DFT results

Q: What does MACE-MPA-0 (machine-learned potential) give for RbK2ScCl6 (R-3) (+1% uniaxial strain along [11-20])?
A: The average volume per atom is 33.4 Å3/atom.

Task: estimate the rev-vdW-DF2 result for NbSe2H (R3m, rhombohedral).
Answer: average volume per atom 17.0 Å3/atom